Simulation summary

We ran r2SCAN + harmonic transition-state theory on a dangling bond of O3≡Si• type near the SiO2/Si0.75Ge0.25(001) interface (Si0.75Ge0.25 strained to Si) (3.6 Å into the amorphous SiO2 from interface 2, total charge +1, reaction: Si-H → bare Si + H on a nearby anion) (remark: one path at one site in one model; a carrier stays in the bands, so the reacting atoms have another charge; only H's modes are counted; no tunnelling; the same calculation in HSE06 missed its lab check) and found that its forward kinetic isotope effect, kH/kD, at 125 °C is 2.1, its forward kinetic isotope effect, kH/kD, at 400 °C is 1.7, its reverse H/D kinetic isotope effect at 125 °C is 3.8 and its reverse H/D kinetic isotope effect at 400 °C is 2.4.